Formula & Symmetry & Case & Method & Remark & Result \\
\hline
La$_2$RhIn$_8$ & P4/mmm, no. 123 & Ag incorporated on the In sublattice (site 2 of 3), doped with 6.25% silver & HSEsol & doubtful: the average over energy may be far from the value at the Fermi level itself, and can even change the other way & electronic DOS in a window of about ±0.4 eV centered on the Fermi energy 0.336 states/eV per atom \\
TaMoS$_2$Se$_2$ & P3m1, no. 156 & P incorporated on the Se sublattice (site 1 of 4), 1/12 substitution & r²SCAN & - & electronic DOS in a window of about ±0.4 eV centered on the Fermi energy 0.450 states/eV per atom \\
Ba$_3$Mg$_2$Al$_7$ & C2/m, no. 12 & neutral vacant Mg site, simulation box of 36 atoms & SG4 & - & electronic DOS in a window of about ±0.4 eV centered on the Fermi energy 0.481 states/eV per atom \\
anticotunnite Mg$_2$Si & - & Sn incorporated on the Si sublattice, 1/16 substitution & r2SCAN+SOC & - & electronic DOS in a window of about ±0.4 eV centered on the Fermi energy 0.174 states/eV per atom \\
Cs$_2$NaWF$_6$ & Fm$\bar{3}$m, no. 225 & neutral interstitial Na, simulation box of 30 atoms & HSE & doubtful: the average over energy may be far from the value at the Fermi level itself, and can even change the other way & electronic DOS in a window of about ±0.4 eV centered on the Fermi energy 0.287 states/eV per atom \\
W$_4$MoC$_5$ & P$\bar{6}$m2, no. 187 & O incorporated on the C sublattice (site 1 of 3), doped with 5% oxygen & vdW-DF2 & - & electronic DOS in a window of about ±0.4 eV centered on the Fermi energy 0.132 states/eV per atom \\
CaSc$_2$Pt$_3$ & P4/mmm, no. 123 & - & LDA & - & electronic DOS in a window of about ±0.4 eV centered on the Fermi energy 0.512 states/eV per atom \\
V$_2$P & Pnma, no. 62 & Mo incorporated on the vanadium sublattice (13-fold site), 1/16 substitution & rMS-RPBEl & - & electronic DOS in a window of about ±0.4 eV centered on the Fermi energy 0.769 states/eV per atom \\
MgLa$_2$Ir$_3$Ge$_4$ & P$\bar{4}$m2, no. 115 & Cd incorporated on the Mg sublattice, 1/4 substitution & HSE & - & electronic DOS in a window of about ±0.4 eV centered on the Fermi energy 0.448 states/eV per atom \\
Pd9Al2Bi & P4/mmm & Cu substituting for Pd (site 1 of 4), 1 in 36 & HSE12s & - & electronic DOS in a window of about ±0.4 eV centered on the Fermi energy 0.352 states/eV per atom \\
MnPd$_6$Ni & P4/mmm, no. 123 & Ag incorporated on the Pd sublattice (next to 2 Mn, 2 Ni and 8 Pd), 1/24 substitution & GGA-PBEsol & - & electronic DOS in a window of about ±0.4 eV centered on the Fermi energy 1.303 states/eV per atom; spin polarisation of the electronic states near the Fermi level -18.81 %; total magnetization of the cell 23.57 μB; largest local spin magnetic moment μ$_{spin}$ 3.914 μB \\
RuCu3Al4 & P4/mmm & neutral Cu-on-Ru antisite, 32-atom cell & rev-vdW-DF2 & - & electronic DOS in a window of about ±0.4 eV centered on the Fermi energy 0.287 states/eV per atom \\
Pd$_9$Sn$_2$Bi & P4/mmm, no. 123 & Pb incorporated on the Sn sublattice, 1/4 substitution & GGA-PBEsol & - & electronic DOS in a window of about ±0.4 eV centered on the Fermi energy 0.348 states/eV per atom \\
Mn$_4$CuAl$_5$ & P4/mmm, no. 123 & - & N12 & - & electronic DOS in a window of about ±0.4 eV centered on the Fermi energy 0.571 states/eV per atom; spin polarisation of the electronic states near the Fermi level -29.01 %; largest local spin magnetic moment μ$_{spin}$ 2.244 μB \\
Sc$_2$Se & P$\bar{3}$m1, no. 164 & P incorporated on the Se sublattice, 1/9 substitution & r2SCAN+SOC & - & electronic DOS in a window of about ±0.4 eV centered on the Fermi energy 1.069 states/eV per atom \\
Fe2PtNi & I4/mmm & neutral Fe vacancy, 32-atom cell & GGA-PBEsol & - & electronic DOS in a window of about ±0.4 eV centered on the Fermi energy 0.885 states/eV per atom; spin polarisation of the electronic states near the Fermi level -25.97 %; largest local spin magnetic moment μ$_{spin}$ 2.849 μB \\
HfRhAs & Pnma & Ga substituting for As, 1 in 8 & HSE & - & electronic DOS in a window of about ±0.4 eV centered on the Fermi energy 0.302 states/eV per atom \\
Hf$_3$ZrN$_4$ & P6$_3$/mmc, no. 194 & Bi incorporated on the Hf sublattice (site 1 of 2), doped with 5.56% bismuth & r²SCAN & - & electronic DOS in a window of about ±0.4 eV centered on the Fermi energy 0.222 states/eV per atom \\
AlB2-type TaB$_2$ & - & Sb incorporated on the Ta sublattice, doped with 4.17% antimony & HSE & - & electronic DOS in a window of about ±0.4 eV centered on the Fermi energy 0.262 states/eV per atom \\
HfMoSi$_4$ & P4/mmm, no. 123 & neutral vacant Mo site, simulation box of 24 atoms & HSE & - & electronic DOS in a window of about ±0.4 eV centered on the Fermi energy 0.284 states/eV per atom \\
CaScAsO & Pmma & neutral As-on-Sc antisite, 32-atom cell & GGA-PBEsol & - & electronic DOS in a window of about ±0.4 eV centered on the Fermi energy 0.037 states/eV per atom \\
Ta$_2$Si & I4/mcm, no. 140 & Ir incorporated on the Ta sublattice, 1/16 substitution & GGA-PBEsol & - & electronic DOS in a window of about ±0.4 eV centered on the Fermi energy 0.580 states/eV per atom \\
V$_2$GaC & P6$_3$/mmc, no. 194 & Cu incorporated on the Ga sublattice, 1/8 substitution & HSEsol & - & electronic DOS in a window of about ±0.4 eV centered on the Fermi energy 0.415 states/eV per atom \\
Hf5Te8 & C2/m & - & r2SCAN+D3(BJ)-ATM+SOC & - & electronic DOS in a window of about ±0.4 eV centered on the Fermi energy 0.458 states/eV per atom \\